[hybrid DFT (HSE06)] Ti5NbAl6 (Immm), (001) surface plane, 11.9 Å slab (remark: doubtful: it includes the strain energy of another functional's geometry): surface formation energy = 1.81 J m⁻²